Calculated properties

ZrSnO4 in I41/a | HSE06 (remark: doubtful: the cell and its end members may not have kept one structure) | energy relative to the composition-weighted average of ZrO2 and SnO2 in their P42/nmc forms: -23.57 meV atom⁻¹
YAgIn5 in P4/mmm, Cd substituting for Ag, 1 in 4 | r²SCAN | substitution energy: 0.44 eV
MnFe2Co9 in No. 123 | r²SCAN+rVV10 | density of states within about 0.4 eV of the Fermi energy: 0.713 states/eV per atom | spin polarization near the Fermi level: -62.58 % | maximum site-projected spin moment: 3.623 μ_B
Co2Pt2Ni5 in No. 12 | r²SCAN | E_f: -0.07 eV/atom
ScOCl in No. 59, free-standing 2D crystal, layer count 1 | r²SCAN+D3(BJ) | conduction band minimum below the vacuum level: 3.87 eV
Sr2Sn(001) slab in No. 62, 10.0 Å thick layer | r²SCAN | conduction band minimum below the vacuum level: 2.22 eV
ordered MoS0.25Se0.5Te1.25 in No. 8 | HSE06 | calculated largest Eg near the Fermi energy: 1.119 eV | calculated occupied-unoccupied gap: 1.119 eV
Cs2IrCl4Br2(100) slab in No. 139, 3.7 Å thick layer | r²SCAN | magnetic moment: 0.11 μ_B/atom
Cs4TeHI in I4mm | PET-OMat-S (machine-learned potential) | bulk modulus K: 9 GPa
MnCu4S5(100) slab in No. 82, 8.1 Å thick layer | vdW-DF2 | density of states within about 0.2 eV of the Fermi energy: 0.339 states/eV per atom | spin polarization near the Fermi level: 59.87 % | maximum site-projected spin moment: 1.430 μ_B
Fe2Ir2O7 in No. 227 | HSE06 (remark: not the ground state; doubtful) | maximum site-projected spin moment: 4.173 μ_B
Zr2Ge in No. 140 | r²SCAN | E_f: -0.82 eV/atom
ordered Ga0.2Al0.8Sb(100) slab in No. 119, 8.7 Å thick layer | SCAN | E_vac − E_VBM: 5.00 eV
TiS3 in No. 11, platinum at the titanium position, sublattice concentration 1/8 | PBEsol (remark: doubtful: it includes the strain energy of another functional's geometry) | substitution energy: 4.31 eV
ordered Mg0.75Zn0.25O in No. 15, copper at the zinc position, sublattice concentration 1/4 | PBEsol+U+D3(BJ) (remark: doubtful) | calculated largest Eg near the Fermi energy: 1.550 eV
TiOs2Si in Fm-3m | PBEsol | cell volume per atom: 13.4 A^3/atom
WMo2VSe8 in No. 156, neutral selenium vacancy (site 5 of 8), simulation box of 36 atoms | HSE03 | cell spin magnetic moment: 3.069 μ_B | maximum site-projected spin moment: 1.249 μ_B
CdAl2SnO6 in No. 146, neutral aluminum vacancy (site 1 of 2), 40-site supercell, all Δμ = 0 relative to the elemental phases | PBEsol | formation energy E_f: 11.66 eV
ordered CdS0.5Se0.5(100) slab in No. 59, 9.7 Å thick layer | r²SCAN | mean nearest-neighbor separation: 2.648 angstrom | film thickness (nucleus to nucleus): 8.036 angstrom | shortest interatomic distance d_min: 2.575 angstrom
PtPd9Sn2 in No. 123, lead at the tin position, sublattice concentration 1/8 | MS1 (remark: doubtful: it includes the strain energy of another functional's geometry) | substitution energy: 1.20 eV
ordered Ba0.25Sr0.5Ca0.25Se in No. 10, neutral calcium antisite on the barium site, simulation box of 32 atoms | HSE06 | calculated largest Eg near the Fermi energy: 3.019 eV | calculated occupied-unoccupied gap: 3.019 eV
Sn5Ge7 in No. 143, indium at the tin position (next to 1 Ge and 3 Sn), sublattice concentration 1/15 | r²SCAN | a: 7.362 angstrom | lattice constant c: 7.083 angstrom | average bond length at the dopant site (4 nearest neighbors): 2.715 angstrom | change in average atomic volume: -0.204 %
ordered Cs0.4Li0.6Br in No. 12, selenium at the bromine position (4-fold site), sublattice concentration 1/15 | CAM-B3LYP | calculated occupied-unoccupied gap: 5.071 eV | cell spin magnetic moment: 1 μ_B | maximum site-projected spin moment: 0.492 μ_B
K2AuAgO4 in Pm, Cu substituting for Ag, 1 in 4 | BLYP+D3(BJ) (remark: doubtful: it includes the strain energy of another functional's geometry) | substitution energy: -1.02 eV